compound, symmetry, system, theory, remark, result
Si, "Fd3̄m, No. 227", "cleavage through a sheet of Ge on Si sites in the (100) plane, Ge coverage 1.69 atoms nm⁻² or 1 per 4 primitive 1×1 cells, no net cell charge, cleavage through a 1.36 Å interlayer gap", r²SCAN+rVV10 on r²SCAN geometries, not checked against measurements, "change in the rigid work of separation per Ge atom (from the pure crystal's) -0.57 eV; peak traction (in rigid separation, estimated at r2SCAN's peak opening) 32.9 GPa; relative change in the peak traction (from the pure crystal's, estimated at r2SCAN's peak opening) -2.9 %"
Cu, "Fm3̄m, No. 225", "cleavage through a sheet of Ge on Cu sites in the (111) plane, Ge coverage 4.52 atoms nm⁻² or 1 per 4 primitive 1×1 cells, no net cell charge, cleavage through a 2.06 Å interlayer gap", r²SCAN, not checked against measurements, change in the rigid work of separation per Ge atom (from the pure crystal's) -0.84 eV; peak traction (in rigid separation) 18.6 GPa; relative change in the peak traction (from the pure crystal's) -16.3 %
Al, "Fm3̄m, No. 225", "cleavage through a sheet of Ge on Al sites in the (111) plane, Ge coverage 3.63 atoms nm⁻² or 1 per 4 primitive 1×1 cells, no net cell charge, cleavage through a 2.30 Å interlayer gap", r²SCAN, not checked against measurements, change in the rigid work of separation per Ge atom (from the pure crystal's) -0.42 eV; peak traction (in rigid separation) 11.7 GPa; relative change in the peak traction (from the pure crystal's) -14.4 %